DFT results

We ran DFT-r2SCAN on Li2TaO3 (space group Immm) and found that its bulk modulus is 157 GPa.
We ran DFT-r2SCAN on ZrAgZnIn (space group Pmmm) and found that its elastic constant (C11) is 124 GPa, its elastic constant (C12) is 94.3 GPa, its elastic constant (C13) is 97.1 GPa, its elastic constant (C22) is 127 GPa, its elastic constant (C23) is 64.9 GPa and its elastic constant (C33) is 145 GPa.
When protactinium uranium arsenide (PaUAs$_{4}$) (space group P4mm) is calculated with DFT-r2SCAN, the calculated band gap is 0.0 eV.
When Cu$_{7}$Ag intermetallic (space group C2/m) is calculated with DFT-r2SCAN, the electrons per atom (filled shells, Cu 3d) is 9.8, the band centre from the Fermi level (filled shells, Cu 3d) is -2.90 eV, the electrons per atom (filled shells, Ag 4d) is 9.8 and the band centre from the Fermi level (filled shells, Ag 4d) is -5.52 eV.
We ran DFT-r2SCAN on Gd2NpN4 (space group Pbam) and found that its largest spin moment within a sphere is 6.88 μB and its best other order less best altermagnet is -2.7 meV per magnetic atom.
We ran r2SCAN+rVV10 on La$_{2}$GeTe (space group R$\bar{3}$m) and found that its electrons per atom (filled shells, La 5d) is 2.0, its electrons per atom (filled shells, La 4f) is 0.1, its band centre from the Fermi level (filled shells, La 4f) is -1.17 eV, its electrons per atom (filled shells, Ge 4s) is 1.4, its band centre from the Fermi level (filled shells, Ge 4s) is -7.04 eV and its electrons per atom (filled shells, Ge 4p) is 3.2.
When Ba2SrCaS4 (space group P2/m) is calculated with r2SCAN+rVV10, the bulk over shear modulus is 1.65, the longitudinal sound speed is 4.92 km/s, the transverse sound speed is 2.85 km/s, the mean sound speed is 3.16 km/s, the Debye temperature is 307 K and the minimum lattice thermal conductivity is 0.63 W/(m K).
When strontium palladium arsenide (Sr$_{2}$Pd$_{21}$As$_{6}$) (space group Fm$\bar{3}$m) is calculated with DFT-r2SCAN, the states at the Fermi level per eV per atom of its element (Sr 4d) is 0.12, the states at the Fermi level per eV per atom of its element (Pd 4d) is 0.19, the states at the Fermi level per eV per atom of its element (As 4s) is 0.088 and the states at the Fermi level per eV per atom of its element (As 4p) is 0.23.